CrHfNbO6 (P42nm) was studied in r2SCAN+U, where its VB1–VB2 splitting in the spin channel of the VBM equals 0.00 eV.

NiMn₅O₄(BO₃)₂ (Pmc2₁) was studied in r2SCAN+U, where its VB1–VB2 splitting in the spin channel of the VBM equals 0.23 eV.

Within r2SCAN+U, V₂SiO₅ (Fddd) is found to have a VB1–VB2 splitting in the spin channel of the VBM of 0.35 eV.

BaCu₂F₈ (P1̄) was studied in DFT-r2SCAN, where its VB1–VB2 splitting in the spin channel of the VBM equals 0.02 eV and its energy separation between the spin-up and spin-down valence-band maxima equals 0.08 eV.

Within r2SCAN+U+rVV10, Fe₂RhBr₈ (Cm) is found to have a VB1–VB2 splitting in the spin channel of the VBM of 0.00 eV.

Within DFT-r2SCAN, Rb₃Ag₂F₉ (P3̄m1) is found to have a VB1–VB2 splitting in the spin channel of the VBM of 0.00 eV.

Ba₂GdUO₆ (C2/m) was studied in r2SCAN+U, where its VB1–VB2 splitting in the spin channel of the VBM equals 1.15 eV and its energy separation between the spin-up and spin-down valence-band maxima equals 1.33 eV.

NiSb(PO4)2 (P21/m) was studied in r2SCAN+U, where its VB1–VB2 splitting in the spin channel of the VBM equals 0.19 eV.

RbPaV2O7 (P4/mmm) was studied in DFT-r2SCAN, where its VB1–VB2 splitting in the spin channel of the VBM equals 0.11 eV.

GaCrSe₃ (Pnma) was studied in DFT-r2SCAN, where its VB1–VB2 splitting in the spin channel of the VBM equals 0.00 eV.

Within r2SCAN+U, KSrTiF₆ (Imma) is found to have a VB1–VB2 splitting in the spin channel of the VBM of 0.00 eV.

InVMo2O8 (P-3m1) was studied in r2SCAN+U, where its VB1–VB2 splitting in the spin channel of the VBM equals 0.02 eV.

Within r2SCAN+U, CoF2 (Pnma) is found to have a VB1–VB2 splitting in the spin channel of the VBM of 0.00 eV.

Within r2SCAN+rVV10, CmH₂I (R3̄m) is found to have a VB1–VB2 splitting in the spin channel of the VBM of 0.73 eV.

Within r2SCAN+U+rVV10, manganese bromide (MnBr₂) (P3̄m1) is found to have a VB1–VB2 splitting in the spin channel of the VBM of 0.00 eV.

Ba₂BiIrO₆ (P1̄) was studied in DFT-r2SCAN, where its VB1–VB2 splitting in the spin channel of the VBM equals 0.32 eV.

Within DFT-r2SCAN, Ag3ZnF8 (Cm) is found to have a VB1–VB2 splitting in the spin channel of the VBM of 0.10 eV.

Cs₂NpB₂O₇ (C2/c) was studied in DFT-r2SCAN, where its VB1–VB2 splitting in the spin channel of the VBM equals 0.00 eV and its energy separation between the spin-up and spin-down valence-band maxima equals 0.66 eV.

Na₂PuSbS₄ (P2/m) was studied in DFT-r2SCAN, where its VB1–VB2 splitting in the spin channel of the VBM equals 0.00 eV.

tetragonal potassium manganese fluoride (I4/mcm) was studied in r2SCAN+U, where its VB1–VB2 splitting in the spin channel of the VBM equals 0.00 eV.

Ca₂CuCoN₂ (Pmmm) was studied in DFT-r2SCAN, where its VB1–VB2 splitting in the spin channel of the VBM equals 0.03 eV.

Within r2SCAN+U, ZnVO₃ (Pnma) is found to have a VB1–VB2 splitting in the spin channel of the VBM of 0.00 eV.

Within r2SCAN+U, Sr₂FeO₃ (Immm) is found to have a VB1–VB2 splitting in the spin channel of the VBM of 0.67 eV.

CuZrS₃ (P2₁/m) was studied in DFT-r2SCAN, where its VB1–VB2 splitting in the spin channel of the VBM equals 0.01 eV.

Mn2Pd3O8 (C2/m) was studied in r2SCAN+U, where its VB1–VB2 splitting in the spin channel of the VBM equals 0.06 eV.

Within r2SCAN+U, MnO(SO₄) (P1̄) is found to have a VB1–VB2 splitting in the spin channel of the VBM of 0.04 eV.

Mg2TaMoO6 (R3) was studied in r2SCAN+U, where its VB1–VB2 splitting in the spin channel of the VBM equals 0.00 eV.

Within r2SCAN+U, FeAl2TeO8 (Cmmm) is found to have a VB1–VB2 splitting in the spin channel of the VBM of 0.42 eV.

Within r2SCAN+rVV10, Gd₂GeAt₂ (P3̄m1) is found to have a VB1–VB2 splitting in the spin channel of the VBM of 0.00 eV.

Within r2SCAN+rVV10, Rb2OsI2Br4 (Fmmm) is found to have a VB1–VB2 splitting in the spin channel of the VBM of 0.40 eV.

Within DFT-r2SCAN, SrSnIrO₆ (P3̄1c) is found to have a VB1–VB2 splitting in the spin channel of the VBM of 0.00 eV.

Cs₃K₂P₄ (C2/m) was studied in r2SCAN+rVV10, where its VB1–VB2 splitting in the spin channel of the VBM equals 0.40 eV.